Calculated properties

According to PBEsol, monoclinic ordered Sn1.5Ge0.5SiN4 (space group No. 6) (pressure: 2 GPa) has a mean atomic volume of 13.2 Å³ per atom.